Computed values

Within r2SCAN, HfK₄O₄ [P1̄] is found to have a mean Bader charge (K) of 0.82 e, a mean Bader charge (Hf) of 2.41 e and a mean Bader charge (O) of -1.42 e.
CeTl₂F₆ [Immm] was studied in r2SCAN, where its elastic constant (C11) equals 82.6 GPa, its elastic constant (C12) equals 34.3 GPa, its elastic constant (C13) equals 24.9 GPa, its elastic constant (C22) equals 58.1 GPa, its elastic constant (C23) equals 42.4 GPa and its elastic constant (C33) equals 52.0 GPa.
Within r2SCAN+U, NpNiYO₆ [P3̄1c] is found to have a mean spins with what they induce (Ni) of 2 μB.
Within r2SCAN, PtMg₂Ca [Cmcm] is found to have a width of hyperbolic range of 0.00 eV and a mean interband ε2 from 800 to 2500 nm of 30.
Sc₄N [C2/c] was studied in r2SCAN, where its states at the Fermi level per eV per atom of its element (Sc 3d) equals 0.94 and its states at the Fermi level per eV per atom of its element (N 2p) equals 0.047.
CoFe₂Si [Immm] was studied in r2SCAN, where its bulk modulus equals 194 GPa.
Within r2SCAN, Zr3AsP2 [P63/mmc] is found to have an electrons per atom (filled shells, Zr 4d) of 3.1, a band centre from the Fermi level (filled shells, Zr 4d) of -3.39 eV, an electrons per atom (filled shells, As 4s) of 1.5, a band centre from the Fermi level (filled shells, As 4s) of -11.52 eV, an electrons per atom (filled shells, As 4p) of 3.8 and a band centre from the Fermi level (filled shells, As 4p) of -3.53 eV.
Within r2SCAN, Sr₂RbCs₂Cl₇ [I4/mmm] is found to have a r2SCAN gap without the coupling of 5.59 eV.
PdYbP [I4₁md] was studied in r2SCAN, where its net magnetic moment equals 0.00 μB/atom.
FeMgLi₂F₆ [P1] was studied in r2SCAN+U, where its site moments (Fe) equals 3.44 μB.
Within r2SCAN+rVV10, ZnNaRbS₂ [C2/c] is found to have a distance to the next valence band of 0.00 eV.
CeMg12 [I4/mmm] was studied in r2SCAN, where its largest spin moment within a sphere equals 1.14 μB.